Relaxed structures from a DFT study of Zn2SnO4 (P4122) with Si on 6.25% of the Zn sites (1.5×10²¹ cm⁻³); periodic array of neutral dopants, site beside 4 O, at the undoped r2SCAN lattice

They can include metastable forms, forms that only their symmetry keeps from distorting, and reference structures, such as a clean host or a free molecule. Many lattices were held, and may come from another functional.

A doped cell (Sn8Zn15SiO32), relaxed in r2SCAN on the undoped crystal's lattice:
{"group": "C2", "cell": {"a": 12.266, "b": 12.266, "c": 10.575, "beta": 125.45}, "sites": [["O", "4c", 0.1049, 0.1271, 0.2114], ["O", "4c", 0.1072, 0.0195, 0.9997], ["O", "4c", 0.1074, 0.2273, 0.9954], ["O", "4c", 0.1098, 0.873, 0.7431], ["O", "4c", 0.1115, 0.3717, 0.7442], ["O", "4c", 0.1152, 0.6274, 0.2379], ["O", "4c", 0.1161, 0.1266, 0.7617], ["O", "4c", 0.1178, 0.2599, 0.4905], ["O", "4c", 0.1186, 0.7607, 0.4922], ["O", "4c", 0.1189, 0.6279, 0.7598], ["O", "4c", 0.1195, 0.9968, 0.4924], ["O", "4c", 0.1214, 0.4964, 0.495], ["O", "4c", 0.1218, 0.8745, 0.2562], ["O", "4c", 0.1238, 0.3723, 0.2577], ["O", "4c", 0.1271, 0.5011, 0.9926], ["O", "4c", 0.1291, 0.7416, 0.9912], ["Si", "2a", 0, 0.1191, 0], ["Sn", "2b", 0, 0.3844, 0.5], ["Sn", "2b", 0, 0.8838, 0.5], ["Sn", "4c", 0.0083, 0.251, 0.251], ["Sn", "4c", 0.0087, 0.7499, 0.2502], ["Sn", "4c", 0.2495, 0.6157, 0.9988], ["Zn", "2a", 0, 0.6091, 0], ["Zn", "4c", 0.013, 0, 0.2533], ["Zn", "4c", 0.0139, 0.5005, 0.2521], ["Zn", "4c", 0.186, 0.6269, 0.6276], ["Zn", "4c", 0.1866, 0.8749, 0.1258], ["Zn", "4c", 0.1867, 0.1267, 0.6277], ["Zn", "4c", 0.1893, 0.3718, 0.1279], ["Zn", "4c", 0.2496, 0.8871, 0.4995]]}

A doped cell (32 O, 1 Si, 8 Sn and 15 Zn atoms), relaxed in r2SCAN on the undoped crystal's lattice:
56
Lattice="6.133 6.133 0 -6.133 6.133 0 0 6.133 8.6148" pbc="T T T"
O 1.554 6.181 0.031
Sn -3.119 7.541 0.022
Zn -0.022 7.512 0.022
O -1.498 2.874 0.136
O -1.6 6.175 0.118
O 4.601 6.173 0.105
Sn 3.073 7.546 0.056
O -1.63 9.024 0.134
Zn 1.579 4.531 1.093
Zn 1.571 10.683 1.083
Zn -1.293 6.056 2.134
O -0.085 7.669 2.128
O 3.288 7.673 2.136
Sn -1.381 3.041 2.213
O -2.889 4.546 2.222
O -3.241 7.764 2.213
Sn -1.41 9.203 2.187
O -2.913 10.675 2.245
O -0.033 10.706 2.242
Zn -1.35 12.241 2.164
O 0.005 4.519 2.284
O -5.965 7.713 2.366
Si -4.557 7.689 3.245
Zn 1.569 7.683 3.248
O 1.602 12.416 4.126
O -1.59 6.116 4.207
O -1.571 9.331 4.245
O -4.483 9.006 4.277
O 4.566 9.356 4.268
Sn -3.042 10.835 4.303
Zn -0.005 10.893 4.329
Sn 3.063 10.865 4.277
O -1.538 12.211 4.25
Zn -0.056 4.813 4.358
O 1.556 6.026 4.363
O 1.56 9.402 4.357
Zn -1.58 7.69 5.398
Zn -1.561 13.817 5.406
Sn 1.434 9.186 6.437
O -6.069 10.645 6.374
O -3.221 10.617 6.357
O 0.061 10.715 6.389
O 2.896 10.749 6.354
Zn 1.399 6.093 6.466
O 0.068 7.668 6.459
O 2.918 7.689 6.546
O 0.058 13.762 6.542
Sn 1.43 15.261 6.47
Zn 1.388 12.216 6.606
O 2.925 13.776 6.58
Zn 4.573 10.69 7.546
Zn -1.555 10.685 7.561
Zn -0.029 7.497 8.499
O 1.53 9.036 8.525
O -4.618 12.303 8.564
O 1.577 15.164 8.559
